MACE-MPA-0 (machine-learned potential) run on BiSc4SnTe2 [No. 10] finished: Hill-averaged shear modulus GH = 34.38 GPa, Young's modulus E in the Hill approximation = 86.48 GPa, Poisson's ratio (Voigt–Reuss–Hill average) = 0.258, isotropic aggregate VP = 4.174 km s⁻¹, polycrystalline shear wave velocity = 2.385 km s⁻¹, elastic-constant Debye temperature TD = 265.7 K
r²SCAN run on As3Be4K [No. 123] finished: Hill-averaged shear modulus GH = 32.34 GPa, Young's modulus E in the Hill approximation = 79.69 GPa, elastic tensor component C11 = 147.8 GPa, elastic tensor component C12 = 5.44 GPa, elastic tensor component C13 = 19.34 GPa
GGA-PBEsol run on cubic ZrO2 [Fm-3m] finished: Hill-averaged shear modulus GH = 111.2 GPa, Young's modulus E in the Hill approximation = 291.1 GPa, Poisson's ratio (Voigt–Reuss–Hill average) = 0.309, isotropic aggregate VP = 7.999 km s⁻¹, polycrystalline shear wave velocity = 4.204 km s⁻¹, elastic-constant Debye temperature TD = 632.4 K [experimental value: Young's modulus = 210 GPa (cubic), Poisson's ratio = 0.31 (cubic, 298 K); ZrO2 (monoclinic, P21/c): shear modulus = 96.5 GPa; ZrO2 (phase not stated): longitudinal speed of sound = 7020 m/s (ceramic, sample density 5.70 g/cm3), transverse speed of sound = 3.66 km/s (ceramic, sample density 5.70 g/cm3)]
PET-MAD-S 1.6 (machine-learned potential) run on Cd2HgMg3Te6 [No. 8] finished: Hill-averaged shear modulus GH = 12.42 GPa, Young's modulus E in the Hill approximation = 33.49 GPa, Poisson's ratio (Voigt–Reuss–Hill average) = 0.348, isotropic aggregate VP = 3.244 km s⁻¹, polycrystalline shear wave velocity = 1.567 km s⁻¹, elastic-constant Debye temperature TD = 161.0 K